According to the RPA on formation and cohesion (on r2SCAN's orbitals), MgIn2SnN4 (space group I-42m, #121) (remark: from fcc In and white Sn) has a formation energy by the RPA of -0.252 eV per atom. At the r2SCAN+U level, PtCrO4 (space group I41md, #109) shows a volume of 10.2 Å³/atom.